Calculated properties

HSE06 hybrid DFT predicts that CdSnBr6 in R-3, No. 148 has an enthalpy of formation of -0.80 eV atom⁻¹.